Compound & Functional & Remark & Result \\
\hline
glassy Ti$_{0.51}$Te$_{0.49}$O$_2$ & r2SCAN+rVV10 & a learned potential made the glass & density (d) 4.777 g/cm^3; Young's modulus (Y) 70.7 GPa; mean number of nearest neighbours around a cation 4.79; average bond distance 1.941 Å; E$_{form}$ -2.21 eV atom⁻¹ \\
glassy P$_{11}$S$_{27}$Se$_{62}$ & r2SCAN+rVV10 & a learned potential made the glass & density (d) 3.409 g/cm^3; Young's modulus (Y) 11.3 GPa; average CN 2.11; average bond distance 2.257 Å; E$_{form}$ 0.0503 eV atom⁻¹ \\
melt-quenched amorphous Cu$_{22}$Ta$_9$W$_{69}$ & DFT (r2SCAN) & a learned potential made the glass & density (d) 16.73 g/cm^3; average CN 12.5; average bond distance 2.816 Å; E$_{form}$ 0.415 eV atom⁻¹ \\
glassy Ge$_{15}$Sb$_{26}$Se$_{50}$Te$_9$ & r2SCAN+rVV10 & a learned potential made the glass & density (d) 4.995 g/cm^3; Young's modulus (Y) 18.7 GPa; average CN 2.62; average bond distance 2.584 Å; E$_{form}$ -0.150 eV atom⁻¹ \\
amorphous Si95Zr5 oxynitride with 40% N & r2SCAN+rVV10 & a learned potential made the glass & density (d) 2.609 g/cm^3; Young's modulus (Y) 116 GPa; mean number of nearest neighbours around a cation 4.03; average bond distance 1.707 Å; E$_{form}$ -2.10 eV atom⁻¹ \\
amorphous Si65Al18Ti11Zr6 oxide & r2SCAN+rVV10 & a learned potential made the glass & density (d) 2.644 g/cm^3; Young's modulus (Y) 67.4 GPa; mean number of nearest neighbours around a cation 4.19; average bond distance 1.710 Å; E$_{form}$ -3.06 eV atom⁻¹ \\
glassy Si$_{0.57}$Al$_{0.3}$Y$_{0.13}$O$_x$N$_y$ (N/(N+O) = 0.5) & r2SCAN+rVV10 & a learned potential made the glass & density (d) 3.338 g/cm^3; Young's modulus (Y) 169 GPa; mean number of nearest neighbours around a cation 4.40; average bond distance 1.875 Å; E$_{form}$ -2.17 eV atom⁻¹ \\
melt-quenched amorphous B$_{30}$Co$_{65}$Fe$_5$ & DFT (r2SCAN) & a learned potential made the glass & density (d) 8.024 g/cm^3; average CN 12.0; average bond distance 2.353 Å; E$_{form}$ -0.0186 eV atom⁻¹ \\
amorphous Zr55Bi45 oxide & r2SCAN+rVV10 & a learned potential made the glass & density (d) 7.006 g/cm^3; Young's modulus (Y) 83.5 GPa; mean number of nearest neighbours around a cation 5.83; average bond distance 2.191 Å; E$_{form}$ -2.69 eV atom⁻¹ \\
glassy Si$_{0.63}$Mg$_{0.37}$O$_x$N$_y$ (N/(N+O) = 0.27) & r2SCAN+rVV10 & a learned potential made the glass & density (d) 2.840 g/cm^3; Young's modulus (Y) 124 GPa; mean number of nearest neighbours around a cation 4.29; average bond distance 1.831 Å; E$_{form}$ -2.42 eV atom⁻¹ \\
glassy Al$_{0.405}$Si$_{0.265}$La$_{0.22}$Y$_{0.11}$O$_{1.632}$ & a learned potential & - & mass per unit volume 3.898 g/cm^3; number of atoms per unit volume 72.84 atoms/nm³; mean cation co-ordination number 5.08 \\
melt-quenched amorphous Co$_{27}$Ta$_{15}$W$_{58}$ & DFT (r2SCAN) & a learned potential made the glass & density (d) 16.53 g/cm^3; average CN 12.7; average bond distance 2.798 Å; E$_{form}$ 0.274 eV atom⁻¹ \\
glassy As$_{24}$Ga$_{11.5}$Se$_{64.5}$ & a learned potential & - & mass per unit volume 4.371 g/cm^3; number of atoms per unit volume 34.21 atoms/nm³; mean coordination number (MCN) 2.532 \\
glassy B$_{37}$Si$_8$Ta$_5$W$_{50}$ & DFT (r2SCAN) & a learned potential made the glass & density (d) 14.49 g/cm^3; average CN 11.0; average bond distance 2.582 Å; E$_{form}$ 0.00777 eV atom⁻¹ \\
glassy Ti$_{0.54}$Bi$_{0.46}$O$_{1.77}$ & r2SCAN+rVV10 & a learned potential made the glass & density (d) 6.445 g/cm^3; Young's modulus (Y) 78.4 GPa; mean number of nearest neighbours around a cation 5.59; average bond distance 2.127 Å; E$_{form}$ -2.50 eV atom⁻¹ \\
glassy Si$_{0.595}$Al$_{0.405}$O$_{1.797}$ & a learned potential & - & mass per unit volume 2.397 g/cm^3; number of atoms per unit volume 71.61 atoms/nm³; mean cation co-ordination number 4.086 \\